r2SCAN+SOC predicts that hexagonal As2BaTi in P6_3/mmc has a formation energy from the elements of -1.10 eV per atom.
r2SCAN+SOC gives monoclinic Hf2Hg3In6La in C2/m a density of states within about 0.4 eV of the Fermi energy of 0.390 states/eV per atom.
DFT (PBEsol) gives hexagonal ordered Zr0.5Hf0.5N in P-6m2 a crystal density of 10.69 g cm⁻³, an average nearest-neighbor distance ⟨d_NN⟩ of 2.256 Å, an a-axis lattice constant of 3.142 Å, a lattice constant c of 5.412 Å and a ⟨d⟩ from the Hf site to its 6 NNs of 2.250 Å.
vdW-DF3-opt2 gives CdI2-type S2Si (-0.5% axial strain in the [11-20] direction) an elastic strain energy of 0.275 meV atom⁻¹ and a uniaxial stress (tension positive) of -0.970 GPa.
PET-OMat-S (machine-learned potential) predicts that rhombohedral CoF6Rb in R-3m has a volume per atom of 16.5 A^3/atom.
MACE-MPA-0 (machine-learned potential) gives rhombohedral Fe2MnNi in R-3m a G_Hill of 68.67 GPa, an E_VRH of 179.4 GPa, a C11 of 283.0 GPa, a C12 of 120.3 GPa, a C13 of 64.72 GPa and a C33 of 326.0 GPa.
HSE06 hybrid DFT predicts that cubic CuGaNiRh in F-43m has a density of states within about 0.2 eV of the Fermi energy of 0.199 states/eV per atom and a Fermi-surface average of v_F of 8.259 10⁵ m/s.
BEEF-vdW predicts that ZrRu2Zn in P4/mmm has a formation energy from the elements of -0.32 eV per atom.
DFT-LDA predicts that tetragonal CaNPtSi in P4/nmm has a volume per atom of 15.4 A^3/atom.
DFT (PBEsol) gives tetragonal CaGePRh2 in I4mm a resistivity ρ at 300 K of 24.9 μΩ·cm.
HSE06 hybrid DFT predicts that rhombohedral AgF6NaSn2 in R3 has a calculated minimum direct energy gap of 4.422 eV.
SCAN gives Li2ScBiTe4 in P2/m (remark: doubtful) a conduction-band effective mass of 0.67 m0.